Calculated properties

## pristine NiSi(010) in the Pnma setting with b as the smallest lattice parameter, surface Ni atom (bonded to 4 Si, and to Cl and W of the adsorbate; 0.2 Å above the adsorbate-free surface's top heavy atom) beside intact adsorbed WCl5, adsorbed at a surface density of 0.89 × 10¹⁴ per cm²
PBEsol ΔSCF on r2SCAN+rVV10 geometries results
remark: its lab check passed, but had no case like this; the thin slab distorts; the surface is metastable, as it has a lower form; at best metastable, as a reacted form is lower
E_B(Ni 2p3/2) − E_B(substrate Ni 2p3/2): -0.75 eV

## bare Mo(110), Ni atom (in C10H9Ni; bonded to 4 C, and to 4 Mo of the surface) of reacted NiCp2 (split into C10H9Ni (on Mo) and H (on Mo)), coverage 0.89 per nm²
RPBE ΔSCF on r2SCAN+rVV10 geometries results
remark: not checked against measurements; other products may be lower; less sure for a transition metal in a compound
Ni 2p3/2 BE shift from Ni with 4 bonded C neighbors in Ni(CO)₄ vapor (WF of the adsorbate-free surface added): -3.99 eV

## clean Ni(111) surface, surface Ni atom (bonded to 9 Ni, and to C and Co of the adsorbate; 0.1 Å above the adsorbate-free surface's top heavy atom) beside the adsorbed product of the step CoCp(CO)2 → Co(C5H5)(CO)* + CO*, adsorbed at a surface density of 1.20 × 10¹⁴ per cm²
PBEsol ΔSCF on r2SCAN+rVV10 geometries results
remark: its lab check passed, but had no case like this; the product may have lower forms; about the mean of a spin-split line
E_B(Ni 2p3/2) − E_B(substrate Ni 2p3/2): 0.09 eV